Ga3AlP4 [P-43m], Li on Ga's site, an ordered alloy | HSE06 | nearest-neighbour Li–P distance, charge state 0: 2.35 angstrom | displacement of Li from the lattice site in charge state 0: 0.05 angstrom | nearest-neighbour Li–P distance, charge state -1: 2.35 angstrom | displacement of Li from the lattice site in charge state -1: 0.02 angstrom | nearest-neighbour Li–P distance, charge state -2: 2.36 angstrom | displacement of Li from the lattice site in charge state -2: 0.01 angstrom